Calculated properties

A neutral O interstitial in Ti3Se2O4 (C2) (27-atom cell, from the pure elements) was studied in GGA-PBEsol (remark: doubtful: it includes the strain energy of another functional's geometry), where its E$_{form}$ equals -2.86 eV.
Within MACE-MPA-0 (machine-learned potential), a neutral vacancy on the Al sublattice (site 2 of 4) in Al$_{4}$ZnCdO$_{8}$ (Cm) (supercell size: 28 atoms, reference: pure elements) is found to have an E$_{form}$ of 10.24 eV.
A neutral N vacancy (next to 2 Nb and 4 V) in NbVN2 (Pmma) (32-atom cell, from the pure elements) was studied in SevenNet-0 (machine-learned potential), where its E$_{form}$ equals 1.53 eV.
A neutral C vacancy in zinc-blende TiC (F-43m) (32-atom cell, Ti-rich) was studied in GGA-PBE (remark: doubtful: it includes the strain energy of another functional's geometry), where its E$_{form}$ equals 0.11 eV.
A neutral vacancy on the Ca sublattice (6-fold site) in Ca$_{4}$PSbO (I4mm) (supercell size: 35 atoms, reference: pure elements) was studied in GGA-PBEsol, where its E$_{form}$ equals 4.11 eV.
Within r²SCAN, a neutral N interstitial in Nb2CN (P-3m1) (36-atom cell, from the pure elements) (remark: doubtful: it includes the strain energy of another functional's geometry) is found to have an E$_{form}$ of 4.01 eV.
Within GGA-PBEsol, a neutral vacancy on the Li sublattice (site 1 of 3) in TaLi$_{5}$O$_{5}$ (C2/m) (supercell size: 33 atoms, reference: pure elements) is found to have an E$_{form}$ of 4.71 eV.
Within SevenNet-l3i5 (machine-learned potential), a neutral interstitial Cu atom in SnTiS$_{2}$Se$_{2}$ (P3m1) (supercell size: 24 atoms, reference: pure elements) (remark: doubtful: it includes the strain energy of another functional's geometry) is found to have an E$_{form}$ of -0.28 eV.
Neutral Li on the Co site in LiAlCo4Se8 (F-43m) (28-atom cell, from the pure elements) was studied in revPBE (remark: doubtful: it includes the strain energy of another functional's geometry), where its E$_{form}$ equals -0.75 eV.
Within GGA-PBE, a neutral Te-on-Ge antisite (site 4 of 4) in ordered GeS$_{0.25}$Te$_{0.75}$ (Pm) (supercell size: 32 atoms, reference: pure elements) is found to have an E$_{form}$ of 1.19 eV.
A neutral S-on-Se antisite in 1T-PtSSe (supercell size: 27 atoms, reference: pure elements) was studied in r²SCAN (remark: doubtful: it includes the strain energy of another functional's geometry), where its E$_{form}$ equals -0.07 eV.
A neutral Se-on-S antisite in MoWS$_{2}$Se$_{2}$ (P-6m2) (supercell size: 24 atoms, reference: pure elements) was studied in LDA (remark: doubtful: it includes the strain energy of another functional's geometry), where its E$_{form}$ equals 0.56 eV.
Within GGA-PBE, a neutral O interstitial in Pb3STe2 (I4/mmm) (30-atom cell, from the pure elements) (remark: doubtful: it includes the strain energy of another functional's geometry) is found to have an E$_{form}$ of 0.92 eV.
A neutral vacancy on the B sublattice (site 2 of 2) in Sc$_{3}$YB$_{8}$ (P6/mmm) (supercell size: 24 atoms, reference: pure elements) was studied in r²SCAN, where its E$_{form}$ equals 2.84 eV.
A neutral Al vacancy (site 2 of 5) in WMoAl10 (P312) (36-atom cell, from the pure elements) was studied in r²SCAN, where its E$_{form}$ equals 2.12 eV.
Within AM05, a neutral vacancy on the Se sublattice (site 2 of 3) in beta-Ga$_{2}$Se$_{3}$ (supercell size: 30 atoms, chemical potential limit: Ga-rich) (remark: doubtful: it includes the strain energy of another functional's geometry) is found to have an E$_{form}$ of 0.33 eV.
Within GGA-PBEsol, a neutral Te interstitial in Al$_{2}$CTe (R3m) (supercell size: 28 atoms, reference: pure elements) is found to have an E$_{form}$ of 1.15 eV.
A neutral Sn-on-Ge antisite (next to 4 Si) in SnSi$_{2}$CGe$_{2}$ (P3m1) (supercell size: 24 atoms, reference: pure elements) was studied in r²SCAN, where its E$_{form}$ equals 1.04 eV.
A neutral vacancy on the O sublattice (site 3 of 4) in SnGeSi$_{2}$O$_{8}$ (Imm2) (supercell size: 36 atoms, reference: pure elements) was studied in GGA-PBE (remark: doubtful: it includes the strain energy of another functional's geometry), where its E$_{form}$ equals 4.47 eV.
A neutral V vacancy in CsVBr3 (P63/mmc) (30-atom cell, from the pure elements) was studied in GGA-PBEsol (remark: not the ground state), where its E$_{form}$ equals -0.91 eV.
A neutral vacancy on the In sublattice in InSc$_{2}$YN$_{4}$ (I-4m2) (referenced to the elemental phases, 40 atoms per supercell, biaxial ε$_{∥}$ = -0.75% in (001)) was studied in PET-OMat-S (machine-learned potential), where its E$_{form}$ equals 3.59 eV.
Within LDA, a neutral vacancy on the Hf sublattice (site 3 of 3) in Ti$_{2}$Hf$_{3}$Se$_{6}$Te$_{4}$ (P3m1) (supercell size: 45 atoms, reference: pure elements) (remark: doubtful: it includes the strain energy of another functional's geometry) is found to have an E$_{form}$ of 4.54 eV.
Within r²SCAN+D3(BJ)-ATM, a neutral In-on-Sb antisite (next to 2 Ga and 2 In) in In5Ga2AlSb8 (Amm2) (32-atom cell, from the pure elements) (remark: doubtful: it includes the strain energy of another functional's geometry) is found to have an E$_{form}$ of 1.46 eV.
Within GGA-PBEsol, a neutral N vacancy (site 6 of 8) in Sn3GeSi2N8 (Pm) (28-atom cell, from the pure elements) is found to have an E$_{form}$ of 1.52 eV.